{"formula": "MnPdTe4", "case": "(010) film, about 8 Å thick ({11-20} on the underlying hexagonal axes), with Cd for the outermost Mn", "xc": "HSE06", "calculated bandgap [eV]": 0.0}
{"formula": "GaAl₄As₄Sb", "sg": "Cm", "xc": "optPBE-vdW", "remark": "doubtful: the gap is so narrow that the bands may be crossed or inverted", "calculated bandgap [eV]": 0.1}
{"formula": "MgCd4Se5", "sg": "I-4", "case": "(100) surface, 9.6 Å film", "xc": "HISS", "calculated bandgap [eV]": 2.0}
{"formula": "(001)-oriented Ta₁₀Nb surface", "sg": "C2/m", "case": "7.1 Å thick layer", "xc": "HSE12s", "calculated bandgap [eV]": 0.0}
{"formula": "PtV₂Te₆", "sg": "C2/m", "case": "freestanding sheet, 2 layers thick", "xc": "PBEsol+DMFT", "calculated bandgap [eV]": 0.0}
{"formula": "Fr₃Y₂LuS₆", "sg": "C2/m", "xc": "HISS", "calculated bandgap [eV]": 3.4}
{"formula": "(110)-oriented MgNbCo₂ surface", "sg": "P4/mmm", "case": "8.6 Å thick layer", "xc": "LDA", "calculated bandgap [eV]": 0.0}
{"formula": "(001)-oriented Ti₆Ru₅Ir surface", "sg": "Immm", "case": "6.5 Å thick layer", "xc": "HSE06", "calculated bandgap [eV]": 0.0}
{"formula": "Ru2CoNi", "sg": "R-3m", "xc": "HSE06", "calculated bandgap [eV]": 0.0}
{"formula": "(110)-oriented Ni₃AgAl₄ surface", "sg": "P4/mmm", "case": "8.1 Å thick layer", "xc": "HSE06", "calculated bandgap [eV]": 0.0}
{"formula": "(101)-oriented BaMg surface", "sg": "P4/mmm", "case": "12.1 Å thick layer", "xc": "HSE12s", "calculated bandgap [eV]": 0.0}
{"formula": "NbWO₅", "sg": "C2/c", "xc": "HSE06", "calculated bandgap [eV]": 0.0}
{"formula": "CaLaSi₂", "case": "(001)-oriented slab, ~13 Å thick, indexed on the ordered crystal's axes, outermost Si replaced by Ga", "xc": "HSE06", "calculated bandgap [eV]": 0.0}
{"formula": "(101̄0)-oriented Ba₃MnSb₂O₆ surface", "sg": "P3̄m1", "case": "5.0 Å thick layer", "xc": "r2SCAN", "calculated bandgap [eV]": 0.0}
{"formula": "(100)-oriented NaAlI₄ surface", "sg": "I4̄", "case": "17.8 Å thick layer", "xc": "HSE06", "calculated bandgap [eV]": 4.8}
{"formula": "Sc4N2Se3", "sg": "C2/m", "xc": "HSE06", "calculated bandgap [eV]": 2.2}
{"formula": "BaZnO₂", "sg": "P3₁21", "xc": "HSE06", "calculated bandgap [eV]": 4.0}
{"formula": "WCoPt2", "sg": "I4/mmm", "case": "(100) surface, 7.5 Å film", "xc": "HSE03", "calculated bandgap [eV]": 0.0}
{"formula": "MnS₆F₂", "sg": "C2/m", "case": "freestanding sheet, 2 layers thick", "xc": "HSE06+D3", "remark": "not the ground state", "calculated bandgap [eV]": 2.7}
{"formula": "Pd3In", "sg": "P63/mmc", "case": "(0001) surface, 15.9 Å film", "xc": "HSE06", "calculated bandgap [eV]": 0.0}
{"formula": "(100)-oriented SrAg₃Ga surface", "sg": "I4mm", "case": "9.4 Å thick layer", "xc": "MS-B86bl", "calculated bandgap [eV]": 0.0}
{"formula": "La3GaO", "sg": "P4/mmm", "case": "(110) surface, 10.7 Å film", "xc": "PBEsol", "calculated bandgap [eV]": 0.0}
{"formula": "CsHgFCl₂", "sg": "P2₁/m", "xc": "HSE06", "calculated bandgap [eV]": 4.0}
{"formula": "Hf₃S₂Se₃Te", "sg": "Cm", "xc": "HSE06+D3", "calculated bandgap [eV]": 0.7}
{"formula": "(111)-oriented cubic TiAl₃ surface", "case": "6.8 Å thick layer", "xc": "r²SCAN+rVV10", "calculated bandgap [eV]": 0.0, "lab value": "bulk TiAl3 (phase not stated): band gap = 0 eV (metallic, no gap)"}
{"formula": "TaNbCSe₂", "sg": "P3m1", "case": "freestanding sheet, 3 layers thick", "xc": "MS-B86bl", "calculated bandgap [eV]": 0.0}
{"formula": "(100)-oriented Rb₂TiCl₄Br₂ surface", "sg": "I4/mmm", "case": "14.3 Å thick layer", "xc": "HISS", "calculated bandgap [eV]": 3.7}
{"formula": "HfZrTi2As2", "sg": "I4mm", "xc": "HSE06", "calculated bandgap [eV]": 0.0}
{"formula": "(010)-oriented CuIn₂Se₃Cl surface", "sg": "Cm", "case": "6.1 Å thick layer", "xc": "LDA", "calculated bandgap [eV]": 0.9}
{"formula": "Ba3SnN", "sg": "P63/mmc", "xc": "vdW-DF3-opt2", "calculated bandgap [eV]": 0.0}
{"formula": "SrAg₂Zn", "sg": "R3m", "xc": "HSE06", "calculated bandgap [eV]": 0.0}
{"formula": "Nb3Ga2C", "sg": "P4132", "case": "(001) surface, 7.0 Å film", "xc": "r2SCAN", "calculated bandgap [eV]": 0.0}